1. OsRhAl2 in Fm-3m: DFT (r2SCAN) density 10.82 g/cm^3, E_coh per atom 6.02 eV atom⁻¹, density of states at the Fermi level 0.244 per eV per atom
2. BaSn2I6 in R-3m: r²SCAN+rVV10 density 4.77 g/cm^3, ΔE vs. competing phases 62 meV atom⁻¹, E_coh per atom 2.97 eV atom⁻¹
3. rhombohedral S1 Se3 Zr2 in R-3m: DFT (r2SCAN) atomic volume 26.0 A^3/atom
4. ThCu2Si2 in I4/mmm: DFT-PBEsol total magnetic moment per atom 0.00 μB per atom
5. KScSeS in R-3m: r²SCAN+rVV10 phonon-renormalised electron mass (Fröhlich polaron) 1.139 m0, Fröhlich polaron coupling constant αe of conduction-band electrons 1.83, large-polaron binding energy Ep (electrons) 70.4 meV, hole Fröhlich coupling constant α 1.76, Eb of the large hole polaron 66.3 meV, static dielectric constant used in the polaron calculation 13.1
6. cubic N1 Pb1 Sr3 in Pm-3m: DFT-PBE atomic volume 29.5 A^3/atom
7. cubic In1 Pd2 Sb1 in Fm-3m: DFT (r2SCAN) formation enthalpy -0.32 eV atom⁻¹
8. cubic Cl6 Cs2 Cu1 Sc1 in Fm-3m: hybrid DFT (HSE06) formation enthalpy -1.94 eV atom⁻¹